{"formula": "rhombohedral Cu₆Sn", "sg": "R-3m, no. 166", "case": "+1.5% (10-10) biaxial strain", "xc": "r2SCAN", "computed band-gap energy [eV]": 0.00}